First-principles data

* Ce2Mn2C3 [C2/m]: PBEsol B_0 159 GPa
* NdCuBi2 [P4/nmm]: r2SCAN+rVV10 B_0 69 GPa
* Mn2FeNiGe2 [P21/m, No. 11]: r2SCAN B_0 119 GPa
* Fe3Pd5Al [C2]: r2SCAN B_0 172 GPa
* Ta11CrGe24 [C222, No. 21]: PBEsol B_0 161 GPa
* Bi9Te13 [Cm]: r2SCAN+rVV10 B_0 11 GPa
* O3-KCrO2: r2SCAN+U B_0 129 GPa
* K6Li16Au7 [Fm-3m]: r2SCAN B_0 23 GPa
* Ba2MgPt2Zn [P-4m2, No. 115]: r2SCAN B_0 37 GPa
* Ba3Y2Zr2Si16N28 [P3m1, No. 156]: r2SCAN B_0 196 GPa
* In2SbSe2 [C2/m, No. 12]: r2SCAN+rVV10 B_0 31 GPa
* Mn3Fe [Pmmm, No. 47]: r2SCAN B_0 83 GPa